When Br3 In2 Na1 [Immm] is calculated with r2SCAN, the energy of formation is -1.2 eV per atom.
We ran PBEsol on Ba1 Ni1 S3 [P6_3/mmc] and found that its energy of formation is -1.0 eV per atom.
We ran PET-MAD-S 1.6 (machine-learned potential) on CaScZn4 [Pmmm] and found that its energy of formation is -0.3 eV per atom.
When Ba2LuPO6 [Fm-3m] is calculated with HSE06, the energy of formation is -2.8 eV per atom.
When At1 S1 Y1 [P2_1/m] is calculated with HSE06, the energy of formation is -2.0 eV per atom.
We ran optB88-vdW on Cd1 Mg3 S3 Se1 [Cm] (remark: doubtful: it includes the strain energy of another functional's geometry) and found that its energy of formation is -1.4 eV per atom.
We ran HSE06 on HfNb3C4 [Pm-3m] and found that its energy of formation is -0.8 eV per atom.
When D022 WNi3 is calculated with r2SCAN, the energy of formation is 0.0 eV per atom.
We ran r2SCAN on Br1 Cl2 F6 K3 [C2/m] and found that its energy of formation is -1.9 eV per atom.
When As2 C2 Ti3 Zr1 [P3m1] is calculated with PBEsol, the energy of formation is -1.0 eV per atom.
We ran HSE06 on NaAu3HfTe4 [P-43m] (remark: doubtful: it includes the strain energy of another functional's geometry) and found that its energy of formation is -0.6 eV per atom.
When Cd2 Rb2 Sn1 Te4 [C2/m] is calculated with r2SCAN, the energy of formation is -0.8 eV per atom.